Simulation summary

In7AlN7As (space group Pm)
functional: PET-OMat-S (machine-learned potential)
Voigt–Reuss–Hill shear modulus: 45.12 GPa
Hill-averaged Young's modulus: 118.6 GPa
Poisson's ratio νH in the Hill approximation: 0.315
Vickers hardness (empirical model): 6.813 GPa
longitudinal sound speed in the polycrystalline material: 5.165 km s⁻¹
vt (polycrystal): 2.687 km s⁻¹

In4P3Sb (space group Amm2)
functional: SevenNet-0 (machine-learned potential)
Voigt–Reuss–Hill shear modulus: 17.40 GPa
Hill-averaged Young's modulus: 46.18 GPa
Poisson's ratio νH in the Hill approximation: 0.327
Vickers hardness (empirical model): 2.627 GPa
longitudinal sound speed in the polycrystalline material: 3.738 km s⁻¹
vt (polycrystal): 1.894 km s⁻¹

FeInGaO4 (space group R3m)
functional: SevenNet-l3i5 (machine-learned potential)
remark: not the ground state
Voigt–Reuss–Hill shear modulus: 38.27 GPa
Hill-averaged Young's modulus: 104.7 GPa
single-crystal elastic constant C11: 179.2 GPa
single-crystal elastic constant C12: 106.7 GPa
single-crystal elastic constant C13: 102.0 GPa
single-crystal elastic constant C33: 217.8 GPa

Fe3CoNi2P3 (space group Amm2)
functional: PET-OMat-S (machine-learned potential)
Voigt–Reuss–Hill shear modulus: 79.55 GPa
Hill-averaged Young's modulus: 210.2 GPa

Fe2Co2Au3 (space group I4mm)
functional: EAM (force field)
remark: doubtful: it relaxed to a cell whose proportions differ from the given one's by over 8%
Voigt–Reuss–Hill shear modulus: 36.80 GPa
Hill-averaged Young's modulus: 102.6 GPa
single-crystal elastic constant C11: 229.5 GPa
single-crystal elastic constant C12: 147.2 GPa
single-crystal elastic constant C13: 162.9 GPa
single-crystal elastic constant C33: 154.7 GPa

HfTi5N6 (space group P2/m)
functional: GFN1-xTB (tight binding)
Voigt–Reuss–Hill shear modulus: 109.8 GPa
Hill-averaged Young's modulus: 283.1 GPa
Poisson's ratio νH in the Hill approximation: 0.289
longitudinal sound speed in the polycrystalline material: 7.034 km s⁻¹
vt (polycrystal): 3.829 km s⁻¹
Debye temperature from elastic wave velocities: 605.2 K

Ta6AuPd (space group Pm-3)
functional: SevenNet-l3i5 (machine-learned potential)
Voigt–Reuss–Hill shear modulus: 37.30 GPa
Hill-averaged Young's modulus: 105.5 GPa
single-crystal elastic constant C11: 311.9 GPa
single-crystal elastic constant C12: 149.5 GPa
single-crystal elastic constant C44: 20.82 GPa

body-centered cubic Mo
functional: GGA-PBEsol
remark: doubtful
Voigt–Reuss–Hill shear modulus: 126.9 GPa
Hill-averaged Young's modulus: 330.9 GPa
single-crystal elastic constant C12: 173.0 GPa
single-crystal elastic constant C44: 107.9 GPa
Poisson's ratio νH in the Hill approximation: 0.304
longitudinal sound speed in the polycrystalline material: 6.585 km s⁻¹
measured: shear modulus = 121 GPa (bcc), Young's modulus = 317 GPa (bcc, 294 K), C12 = 176 GPa (bcc, single crystal, 298 K), C44 = 109.2 GPa (single crystal, 273 K), Poisson's ratio = 0.293 (bcc, 298 K), longitudinal speed of sound = 6485 m/s (bcc, polycrystal)

Ti2NiSi6 (space group Immm)
functional: MACE-MPA-0 (machine-learned potential)
Voigt–Reuss–Hill shear modulus: 66.73 GPa
Hill-averaged Young's modulus: 169.9 GPa

Bi2InN3 (space group P-3m1)
functional: r2SCAN meta-GGA
remark: doubtful
Voigt–Reuss–Hill shear modulus: 60.67 GPa
Hill-averaged Young's modulus: 160.1 GPa
single-crystal elastic constant C11: 229.5 GPa
single-crystal elastic constant C12: 111.2 GPa
single-crystal elastic constant C13: 98.88 GPa
single-crystal elastic constant C33: 254.1 GPa

FeTi2Te3Se (space group Cm)
functional: PET-OMat-S (machine-learned potential)
Voigt–Reuss–Hill shear modulus: 32.01 GPa
Hill-averaged Young's modulus: 75.86 GPa

Sn2SiGeO8 (space group I-4)
functional: MACE-MPA-0+D3(BJ) (machine-learned potential)
Voigt–Reuss–Hill shear modulus: 58.52 GPa
Hill-averaged Young's modulus: 160.6 GPa
single-crystal elastic constant C11: 385.8 GPa
single-crystal elastic constant C12: 208.0 GPa
single-crystal elastic constant C13: 145.1 GPa
single-crystal elastic constant C33: 228.0 GPa